Computed values

Within r2SCAN, Au3Sr2 (space group Cmcm) is found to have a R(450 nm) of 40 %, a R(550 nm) of 45 %, a R(633 nm) of 46 % and a R(650 nm) of 46 %.

C14H18BrClN2 (space group P-1) was studied in HSE06, where its computed band gap equals 4.80 eV.

Bi2PdRhBa (space group P2_1/m) was studied in r2SCAN+rVV10, where its bulk resistivity times mean free path along the axis where the product is largest equals 34.3 ×10⁻¹⁶ Ω m².

ZnCu2Fe (space group P4mm) was studied in r2SCAN, where its free-carrier plasma energy without interband screening equals 6.70 eV, its lowest plasmon energy equals 11.76 eV, its negative of the ratio of the real to the imaginary part of the permittivity at 633 nm equals 0.68, its total solar absorptance of an opaque surface equals 31 %, its T_lum (film thickness 10 nm) equals 35 % and its spectral width of the indefinite-permittivity range equals 0.00 eV.

Ir2RuMn (space group P4/mmm) was studied in r2SCAN, where its largest sphere-integrated spin magnetic moment equals 3.28 μ_B.

RbC6O2Br4 (space group P212121) was studied in r2SCAN, where its stiffness coefficient c44 equals 5.4 GPa, its stiffness coefficient c55 equals 3.3 GPa and its stiffness coefficient c66 equals 4.0 GPa.

Within r2SCAN+U+rVV10, Co(NO3)2·2H2O (space group P2_1/c) is found to have a bulk/shear modulus ratio of 1.64, a longitudinal wave velocity of 4.49 km s⁻¹, a transverse sound velocity of 2.60 km s⁻¹, a mean acoustic wave velocity of 2.89 km s⁻¹, a θ_D of 409 K and a minimum lattice thermal conductivity of 1.2 W/mK.

MgZnS2 (space group Cm) was studied in r2SCAN, where its conduction-band effective mass equals 0.25 m_e.

Within r2SCAN, BiAg4Mg5 (space group P4/mmm) is found to have a stiffness coefficient c11 of 81.1 GPa, a stiffness coefficient c12 of 56.6 GPa, a stiffness coefficient c13 of 53.4 GPa, a stiffness coefficient c33 of 74.3 GPa, a stiffness coefficient c44 of 14.3 GPa and a stiffness coefficient c66 of 41.1 GPa.

Within r2SCAN, CdRuY4 (space group F-43m) is found to have a minimum yttrium–ruthenium bond distance d_min of 2.77 angstrom, a closest Cd–Cd contact distance of 3.05 angstrom and a minimum yttrium–cadmium bond distance d_min of 3.30 angstrom.

Within r2SCAN+rVV10 shifted to the HSE06 gap, YNaRbCl5 (space group C2/c) is found to have a zero-frequency electronic refractive index of 1.61, an electronic dielectric constant of 2.61, a RI at 589 nm of 1.64, a long-wavelength birefringence of 0.019, a birefringence at 589 nm of 0.021 and an Abbe number V_d of 42.

Within r2SCAN, GaCa2Ge (space group Amm2) is found to have a K_0 of 47 GPa.

Ba2NiB2O6 (space group R-3m) was studied in r2SCAN+U, where its number of 5p electrons per barium atom in filled states equals 5.9, its barycentre of the filled part of the Ba 5p band referenced to the valence band edge E_v equals -10.55 eV, its number of 3d electrons per nickel atom in filled states equals 8.2, its barycentre of the filled part of the Ni 3d band referenced to the valence band edge E_v equals -2.65 eV, its number of 2p electrons per boron atom in filled states equals 1.1 and its barycentre of the filled part of the B 2p band referenced to the valence band edge E_v equals -4.20 eV.

SnMn6CrN2 (space group P4/mmm) was studied in r2SCAN, where its net magnetic moment μ equals 0.46 μB/atom.

Within r2SCAN, La5In3S (space group P-1) is found to have a bulk resistivity times mean free path along the axis where the product is largest of 48.0 ×10⁻¹⁶ Ω m² and a current spin polarization of 4 %.

IrCo4Nb (space group F-43m) was studied in r2SCAN, where its optical dielectric constant (real part, 633 nm) equals -0.25 and its ε″(633 nm) equals 26.

Within r2SCAN shifted to the HSE06 gap, WNa6N4 (space group P6_3mc) is found to have a zero-frequency electronic refractive index of 2.04, an electronic dielectric constant of 4.16, a RI at 589 nm of 2.13, a long-wavelength birefringence of 0.034, a birefringence at 589 nm of 0.046 and a direct-transition absorption onset at α = 1 × 10⁴ cm⁻¹ of 3.01 eV.

Within r2SCAN, ZnLaPO (space group R-3m) is found to have a bulk/shear modulus ratio of 1.82, a longitudinal wave velocity of 5.50 km s⁻¹, a transverse sound velocity of 3.10 km s⁻¹, a mean acoustic wave velocity of 3.44 km s⁻¹, a θ_D of 388 K and a minimum lattice thermal conductivity of 0.93 W/mK.

Zn5Pd2Sr (space group Immm) was studied in r2SCAN, where its magnitude of e²qQ/h at the Pd site equals 32.7 MHz and its max. NQR freq. (Pd) equals 9.63 MHz.

Within r2SCAN+rVV10, SnHCl3 (space group P2_1/c) is found to have a mean atomic volume of 26.4 A^3/atom.

PbZrY (space group P4/nmm) was studied in r2SCAN, where its mean atoms-in-molecules (AIM) basin volume for Y equals 18.2 Å³, its mean atoms-in-molecules (AIM) basin volume for Zr equals 22.1 Å³ and its mean atoms-in-molecules (AIM) basin volume for Pb equals 40.4 Å³.

Within r2SCAN, Al2Cu4ZrSr (space group P-6m2) is found to have an optical dielectric constant (real part, 633 nm) of 1.7 and an ε″(633 nm) of 17.

Within r2SCAN, Sn3ZnLa5 (space group P6_3/mcm) is found to have a density of states at the Fermi level of 0.73 per eV per atom.

Within r2SCAN, AgPd8La3 (space group R3m) is found to have an optical dielectric constant (real part, 633 nm) of 0.96 and an ε″(633 nm) of 20.